Computed values

formula	symmetry	system	theory	remark	result
lanthanum orthoarsenate	I4<sub>1</sub>/amd, No. 141	-2% biaxial strain in the (001) plane	PBEsol	-	computed smallest direct gap 3.951 eV
PbSnZnTe<sub>3</sub>	Imm2, No. 44	-	r2SCAN	-	density 7.065 g/cm³; mean distance to the nearest neighbour 2.967 Å; lattice constant a 4.324 Å; lattice constant b 6.347 Å; lattice constant c 13.26 Å; mean distance from the Zn site to its 6 nearest neighbours 2.987 Å
ordered TiCl<sub>1.5</sub>Br<sub>1.5</sub>	Amm2, No. 38	+3% biaxial strain in the (010) plane	rev-vdW-DF2	-	energy relative to the unstrained cell 6.017 meV/atom; mean in-plane stress, positive in tension 1.449 GPa
Pb<sub>2</sub>Cd<sub>2</sub>HgSe<sub>5</sub>	Cm, No. 8	-	MACE-MPA-0 (machine-learned potential)	-	lowest optical phonon at the zone centre (negative if imaginary) 16.95 cm⁻¹
Co<sub>3</sub>Mo<sub>2</sub>Al	P4/mmm, No. 123	on the lattice of Ti3Mo2Al	r2SCAN	-	transverse speed of sound in a polycrystal 2.710 km/s; elastic Debye temperature 352.2 K
FePdNi<sub>4</sub>	C2/m, No. 12	-	PBEsol+DMFT	-	largest lasting moment of a d shell in the paramagnet 2.610 μB; largest instantaneous moment of a d shell 2.812 μB
CoPtFe<sub>6</sub>	P-6m2, No. 187	-	HISS	not the ground state	density of states within about 0.2 eV of the Fermi level 0.360 states/eV per atom; spin polarisation near the Fermi level -29.05 %; largest spin moment on one atom 3.340 μB
Zr<sub>3</sub>NbAl<sub>2</sub>C<sub>2</sub>	P-3m1, No. 164	P-3m1 order with 0% unlike pairs	TPSS	-	density of states within about 0.4 eV of the Fermi level 0.411 states/eV per atom
Y<sub>2</sub>FeC<sub>2</sub>	C2/m, No. 12	-	PET-OMat-S (machine-learned potential)	-	volume 15.6 Å³/atom
V<sub>3</sub>Cr<sub>2</sub>C<sub>2</sub>N<sub>3</sub>	R3m, No. 160	-	LDA	-	density of states within about 0.2 eV of the Fermi level 0.827 states/eV per atom; spin polarisation near the Fermi level 28.27 %; largest spin moment on one atom 2.243 μB
Sc<sub>5</sub>Co<sub>4</sub>Sb	P4/mmm, No. 123	spins alternating (110) planes	PBEsol	doubtful	largest spin moment on one atom 0.269 μB
C<sub>18</sub>H<sub>8</sub>N<sub>4</sub>Se<sub>2</sub>	C2/m, No. 12	at 1 GPa	rVV10	-	computed band gap 0.00 eV
CaMg<sub>5</sub>Se<sub>6</sub>	C2/m, No. 12	+1.6% biaxial strain in the (100) plane	WC	-	mean electron effective mass 0.34 m_e
ErSeI	Pmmn	+1% biaxial strain in the (001) plane, other dimensions held	rVV10	not the ground state	density of states within about 0.2 eV of the Fermi level 1.688 states/eV per atom; spin polarisation near the Fermi level -82.59 %; largest spin moment on one atom 2.765 μB; energy relative to the unstrained cell 2.347 meV/atom; mean in-plane stress, positive in tension 0.683 GPa
Hf3TeS5	P31m	-	HSE12	-	computed band gap 1.72 eV
RbGeCl3	Pmn21	-	PBEsol	-	mean electron effective mass 0.89 m_e